Computed values

CCSD(T)//ωB97X-D3(BJ) predicts that the electron-attachment-induced cleavage of vapor-phase CF3CHF into neutral C2HF3 and the atomic fluorine anion (parent molecule: 1,2,2,2-tetrafluoroethyl radical) (remark: not checked against measurements) has a thermodynamic threshold energy at 0 K of -0.49 eV.